Compound; Symmetry; System; Functional; γ_surf [J/m²]
LaS; P63/mmc; (10-12) surface; r2SCAN; 0.9